DFT results

compound; case; method; remark; result
Si dangling bond (backed by two N and one O) with added S near the interface of SiO2 on Si3N4; 0.7 Å into the amorphous Si3N4 from interface 2; HSE06; "one site in one model; the site was built around H, so may be tight; a lower structure may be missing; not checked against measurements"; "reaction energy of passivation against elemental orthorhombic S₈ (negative if exothermic), EF at gap center of a-Si₃N₄ -0.69 eV; passivation reaction energy (negative if exothermic) from H₂S, releasing H₂, Fermi level at mid-gap of amorphous Si₃N₄ -0.26 eV"
Si dangling bond (backed by two O and one Si) with added S near the interface of SiO2 on Si(001) (model 2); 0.9 Å into the amorphous SiO2 from interface 1; r2SCAN; "one site in one model; the defect moves or rebonds away from this site; the site was built around H, so may be tight; a lower structure may be missing; the passivant also bonds to other atoms; includes a wider rearrangement of the stack; not checked against measurements"; "passivation reaction energy (negative if exothermic) exchanging atoms with orthorhombic S8 (Fermi level at mid-gap of Si) -0.19 eV; defect passivation reaction energy from H₂S evolving H₂, exothermic negative, EF at midgap of Si 0.09 eV"
V_O + S near the interface of a-SiO₂ on a-InGaZnO₄; 6.4 Å into the amorphous InGaZnO4 from interface 1; HISS; "one site in one model; a nearby site is lower; a lower state of another sort isn't counted; a lower structure may be missing; the passivant doesn't stay bonded at the defect; includes a wider rearrangement of the stack; an unsure charge correction; not checked against measurements"; "reaction energy of passivation against elemental orthorhombic S₈ (negative if exothermic), EF at gap center of a-InGaZnO₄ -3.19 eV; passivation reaction energy (negative if exothermic) from H₂S, releasing H₂, Fermi level at mid-gap of amorphous InGaZnO₄ -2.69 eV"
an As vacancy with added S near the interface of Al2O3 on cation-terminated In0.5Ga0.5As(001); 2.0 Å into the In0.5Ga0.5As from interface 1, the upper cation-terminated (001) face of In0.5Ga0.5As against Al2O3; HSE06; "one site in one model; includes a wider rearrangement of the stack; not checked against measurements"; "passivation reaction energy (negative if exothermic) exchanging atoms with orthorhombic S8 (Fermi level at mid-gap of In0.5Ga0.5As) -2.24 eV; passivation reaction energy (negative if exothermic) from H2S, releasing H2 (Fermi level at mid-gap of In0.5Ga0.5As) -1.81 eV"
complex of added sulfur and a trivalent carbon center (back-bonded to three Si) near the interface in SiO₂-covered polar-face 4H-SiC; 1.0 Å into the 4H-SiC from interface 2, the C face, (000-1), of 4H-SiC against SiO2; HSE06; "one site in one model; the site was built around H, so may be tight; a lower structure may be missing; not checked against measurements"; "passivation reaction energy (negative if exothermic) exchanging atoms with orthorhombic S8 (Fermi level at mid-gap of 4H-SiC) 1.11 eV; passivation reaction energy (negative if exothermic) from H2S, releasing H2 (Fermi level at mid-gap of 4H-SiC) 1.53 eV"